[DFT-HSE06] CuCdGaS3 in Cm, P substituting for S (next to 2 Cd, 1 Cu and 1 Ga), 1 in 18: energy of substitution = 2.17 eV